First-principles data

Calculations on the gas-phase reaction Co(CO)2(NO)(SMe2) → Co(CO)2(NO) + Me2S with PBE0-D3(BJ) yield a length of the Co-S bond to the dissociating ligand before dissociation of 2.281 Å, a total WMBO to the leaving ligand of 0.27, an inverse compliance constant of the breaking bond of 95 N/m, a net charge on the dissociating ligand in the undissociated reactant from Bader analysis of 0.14 e and a vertical electronic dissociation energy (unrelaxed fragments) of 128 kJ mol⁻¹.